First-principles data

compound  case  functional  remark  Ns↑ − Ns↓ in the atom's PAW sphere [electrons]  spin-up minus spin-down p occupancy of the atom's PAW sphere [electrons]
amorphous InGaZnO4  O atom (neighbours Ga at 1.91 Å (which has 4 O), In at 2.13 Å (3 O), In at 2.20 Å (5 O); 2.96 Å from the defect) at an O vacancy holding one H (charge 0; as H on metal; the missing O was bonded to 3 In and 1 Zn; nearest metals Zn at 1.8 Å, In at 2.2 Å, In at 2.4 Å, In at 2.4 Å and Ga at 3.7 Å)  DFT-r2SCAN  a learned potential made the glass; it may ionize in a larger cell; this form is never the stable one in HSE06  0.006  0.072